Calculated properties

Sb on Al's site in alpha-Al2O3 in R-3c (charge +2) was studied in r²SCAN, where its antimony–oxygen distance for the 3 closest oxygen neighbors equals 1.93 angstrom, its spring constant along the Sb–O axis for each of the 3 nearest O atoms equals 18.3 eV/Å², its Sb–O distance (4th to 6th nearest O atoms) equals 2.00 angstrom and its bond-stretching force constant k between Sb and its 4th through 6th closest O atoms equals 11.1 eV/Å².
Si on N's site in β-Si3N4 in P63/m (on the N site with 3 Si neighbours at a mean 1.73 Å, net spin 0 μB at charge +1 and 1 μB at charge 0) was studied in HISS (remark: one charge is never the lowest (negative U); such values missed their lab check), where its PL band width W(0 K) for electron capture by the +1 state equals 0.51 eV and its emission FWHM at 0 K for hole capture in charge state 0 equals 0.44 eV.
Within r²SCAN+rVV10, bis(diethylamino)silane adsorbed on a full inhibitor layer of aniline (bound by aniline → C6H6N* + ½ H2; 1.9 per nm²) on clean (0001) surface of ruthenium (1.57 nm² cell) (remark: not checked against measurements) is found to have an adsorption energy for molecular (undissociated) adsorption, negative if favorable of -2.42 eV.
Within transition-state theory on rev-vdW-DF2//r²SCAN+rVV10, the reaction Hf(NMe2)4 → C8H23HfN4* + H* (by C-H scission; Hf(NMe2)4 = tetrakis(dimethylamido)hafnium) at a full inhibitor layer of butanethiol (bound by BuSH → C4H9S* + ½ H2; 5.9 per nm²) on clean (110) surface of molybdenum (1.54 nm² cell, gas at 10 Pa) (remark: not checked against measurements; from a constrained structure, not a true saddle; the final products' energy is unknown; the inhibitors move aside, over an unknown barrier; with estimated vibrations) is found to have a log₁₀ of the net reaction rate per surface site (s⁻¹) at 150 °C, side reactions ignored of -74.6, a log₁₀ of the net reaction rate per surface site (s⁻¹) at 250 °C, side reactions ignored of -61.5 and a log₁₀ of the net reaction rate per surface site (s⁻¹) at 350 °C, side reactions ignored of -52.6.
The reaction O-H* + SiMe3(NMe2) → O-SiMe3* + HNMe2 (SiMe3(NMe2) = (dimethylamino)trimethylsilane) on methylated amorphous SiO2 (a model of SiOCH), with 2.8 Si-CH3 and 1.4 OH per nm² (1.45 nm² cell) was studied in r²SCAN+rVV10 (remark: one patch of a glass that a learned potential made; the slab may have a lower form), where its product-state length of the newly formed Si–O bond equals 1.65 angstrom.
Within harmonic transition-state theory on optB88-vdW//rev-vdW-DF2, the cleavage of adsorbed NH2N into adsorbed NH2 and one N adatom on the N-terminated (10-11) face of epsilon-TaN (remark: the same calculation in rev-vdW-DF2 missed its lab check on barriers) is found to have a log₁₀ of the forward rate constant kf (s⁻¹) at 200 °C of 10.0, a log₁₀ of the forward rate constant kf (s⁻¹) at 300 °C of 10.6, a log₁₀ of the forward rate constant kf (s⁻¹) at 400 °C of 11.1 and a common logarithm of the rate constant of the back reaction in s⁻¹ per site, at 300 °C and unit coverages of -10.0.
an adatom of P on free-standing monolayer 2H-WS2 was studied in dielectric-dependent range-separated hybrid r²SCAN (remark: the same atoms are lower as another defect; such values missed their lab check), where its E(0/+1) - E_VBM equals 0.74 eV, its donor ionization energy (0/+1) equals 2.19 eV, its defect level ε(+1/0) with respect to the vacuum level equals -5.69 eV, its acceptor ionization energy (−1/0) equals 2.31 eV, its E_CBM - E(−1/0) equals 0.62 eV and its defect level ε(0/-1) with respect to the vacuum level equals -4.12 eV.
the gas-phase dissociation CH2NMe2 → MeN=CH2 + CH3 (parent molecule: dimethylaminomethyl radical) was studied in CCSD(T)//ωB97X-D3(BJ) (remark: not checked against measurements), where its bond dissociation energy (BDE) at 0 K equals 0.78 eV.
Se on the Te site in rhombohedral germanium monotelluride was studied in DD-RSH-CAM (remark: this method missed its lab check), where its only thermodynamically stable charge state equals 0.00 e.
Within B2GP-PLYP-D3(BJ)//ωB97X-D3(BJ), the gas-phase dissociative electron attachment e⁻ + MoCpCl2 → MoCl2⁻ + Cp (remark: not checked against measurements) is found to have a thermochemical threshold Eth(0 K) of 1.60 eV.
Slip by 1/3[-1-123] on (11-22) in gallium(III) phosphide in P63mc (between atomic planes 1.23 Å apart) was studied in PBEsol on r²SCAN geometries (remark: not checked against measurements), where its unstable stacking fault energy γ_usf with in-plane relaxation also allowed equals 1910 mJ/m².
the reaction HCOOH* → HCO* + OH* on Ni(111) was studied in rev-vdW-DF2 (remark: not checked against measurements), where its reaction energy E_rxn, non-interacting separate adsorbates equals -0.20 eV.
Within ωB97M-V//ωB97X-D3(BJ), the gas-phase abstraction Ir(acac)(CO)2 + NH2 → Ir(CH3C(O)CHC(CH2)O)(CO)2 + NH3 (acac: acetylacetonate) is found to have an Eckart tunnelling correction κ for the highest-energy TS at 100 °C of 8.2, an Eckart tunnelling correction κ for the highest-energy TS at 200 °C of 3.6, an Eckart tunnelling correction κ for the highest-energy TS at 300 °C of 2.4 and an Eckart tunnelling correction κ for the highest-energy TS at 400 °C of 1.9.
CH3C(CH)O* → CH3C(C)O* + H* on Rh(111) was studied in r²SCAN+rVV10//rev-vdW-DF2 (remark: the same calculation in rev-vdW-DF2 missed its lab check; the slab's lower magnetic state isn't used), where its activation energy from the adsorbed reactant equals 0.53 eV.
The O vacancy adjacent to the O vacancy in wurtzite zinc(II) oxide (charge +2, atom: O with 4 Zn at 1.89 to 2.03 Å, 3.2 Å from the defect) was studied in HSE06 ΔSCF on r²SCAN geometries (remark: such values missed their lab check), where its O 1s core-level shift relative to the perfect crystal equals 0.93 eV.
the aqueous cleavage of the Si-O bond of Si(OH)2F-OSi(OH)3 (a cluster model of SiO2) by H3PO4 with H3O⁺ (3 further explicit waters, etchant at 1 mol/L, its parts already together, an alternative to the lowest path found, associative path) was studied in ωB97M-V/C-PCM//B3LYP-D4 (remark: this method missed its lab check), where its free energy of activation ΔG_act (25 °C, max. rise from reactants or any prior minimum) equals 62.0 kJ mol⁻¹.